Simulation summary

| Formula | Symmetry | Theory | Remark | Result |
|---|---|---|---|---|
| rhombohedral Sr3Ag2In7 | R-3m | r2SCAN meta-GGA | - | L* value 84; a* value 1; b* 2; colour coordinate C* (CIELAB) 2 |
| monoclinic YAsP4 | P21/m | r2SCAN meta-GGA | - | elastic stiffness constant C44 41.1 GPa; elastic stiffness constant C55 43.2 GPa; elastic stiffness constant C66 41.4 GPa; elastic stiffness constant C15 -14.6 GPa; elastic stiffness constant C25 2.9 GPa; elastic stiffness constant C35 -12.6 GPa |
| monoclinic Rb3TlPa2Se6 | C2/m | HSE06 hybrid DFT | - | calculated VBM–CBM gap 1.9 eV |
| tetragonal V2Ru3In | P4/mmm | r2SCAN meta-GGA | - | local magnetic moment on V 0.42 Bohr magnetons |
| monoclinic VFe4Ge | C2/m | r2SCAN meta-GGA | - | Drude plasma frequency 3.66 eV; Fermi velocity vF (rms) 3.21 ×10⁵ m/s; product of electrical resistivity ρ and carrier mean free path λ 13.5 ×10⁻¹⁶ Ω m²; min. plasma freq. 2.99 eV; largest intraband plasma frequency 4.26 eV; ρλ along the most favorable axis 10.5 ×10⁻¹⁶ Ω m² |
| hexagonal Ti2FeGa3 | P63/mmc | r2SCAN meta-GGA | - | EFG tensor eigenvalue Vzz for Ti -0.20 ×10²¹ V/m²; Ti-site field-gradient asymmetry parameter 0.77; magnitude of CQ(Ti) 1.17 MHz; highest-frequency Ti NQR line 0.235 MHz; EFG tensor eigenvalue Vzz for Fe -1.01 ×10²¹ V/m²; Fe-site field-gradient asymmetry parameter 0.49 |
| triclinic C15H17N5S2 | P-1 | r2SCAN+rVV10 | - | electron effective mass along the b axis 3.5 m_0 |
| monoclinic Ho2CuB4O10 | P21/c | r2SCAN meta-GGA | 4f levels left out; 4f moments left out | hydrostatic pressure coefficient of the energy gap -7.0 meV/GPa; calculated bandgap volume deformation potential αV 1.44 eV; calculated aV (lowest direct gap) 1.24 eV; logarithmic derivative of the magnetic moment with respect to volume 0.10; modulus of hydrostatic compression 206 GPa |
| Ti7Nb3Ga3Sb3 | P-62m | r2SCAN meta-GGA | - | D_calc 7.00 g/cm^3 |
| orthorhombic CuZn2Al | Pmmn | r2SCAN meta-GGA | - | Drude plasma frequency 7.30 eV; Fermi velocity vF (rms) 12.3 ×10⁵ m/s; product of electrical resistivity ρ and carrier mean free path λ 11.8 ×10⁻¹⁶ Ω m²; min. plasma freq. 5.99 eV; largest intraband plasma frequency 9.04 eV; ρλ along the most favorable axis 8.17 ×10⁻¹⁶ Ω m² |
| tetragonal Ag14InBi | P4/mmm | r2SCAN meta-GGA | - | interband ε2 at 0.5 eV 118; interband ε2 at 0.75 eV 50; interband ε2 at 1 eV 33; interband ε2 at 1.25 eV 22; interband ε2 at 1.5 eV 18; interband ε2 at 2 eV 9.8 |
| monoclinic Sc6Sb3TeSe2 | C2/m | r2SCAN meta-GGA | - | unscreened Drude plasma energy 3.91 eV; minimum unscreened plasma energy over polarizations 3.73 eV; lowest bulk plasmon energy 16.58 eV; absorptance averaged over the solar spectrum in the opaque limit 59 %; visible light transmittance of a 10 nm film 42 %; hyperbolic bandwidth 0.00 eV |
| hexagonal CuSnP | P-6m2 | r2SCAN meta-GGA | - | optical reflectivity R at 450 nm 63 %; optical reflectivity R at 550 nm 65 %; optical reflectivity R at 633 nm 66 %; optical reflectivity R at 650 nm 66 % |
| cubic NdMg2Ag | Fm-3m | r2SCAN meta-GGA | - | wavelength of the reflectance dip 630 nm; reflectance at the dip 43 % |
| monoclinic BiTeO4 | C2 | r2SCAN meta-GGA | - | Bi 6s PDOS per atom integrated over occupied states 1.8; occupied Bi 6s band centre relative to the VBM -7.86 eV; Bi 6p PDOS per atom integrated over occupied states 1.3; occupied Bi 6p band centre relative to the VBM -3.77 eV; Te 5s PDOS per atom integrated over occupied states 1.1; occupied Te 5s band centre relative to the VBM -8.97 eV |
| tetragonal SrY2Ir2 | I4/mmm | r2SCAN meta-GGA | - | product of resistivity and electron mean free path along the least favourable axis 36.8 ×10⁻¹⁶ Ω m² |